crystal & space group & system & method & remark & relative energy E$_{rel}$ (reference: P3 ordering) [meV per atom] \\
\hline
ordered Ge$_{0.25}$Si$_{0.75}$O$_{2}$ & P312, trigonal & P312 order with 50% unlike pairs & PBE0 & doubtful: it includes the strain energy of another functional's geometry & 0.088 \\